DFT results

[HSE06 hybrid DFT] MgLa2 in P4/mmm: electronic DOS in a window of about ±0.2 eV centered on the Fermi energy = 0.971 states/eV per atom
[optB88-vdW] YZn3, (001)-oriented slab, thickness ~10 Å, Cd replacing the outermost Zn atoms: work function Φ = 3.28 eV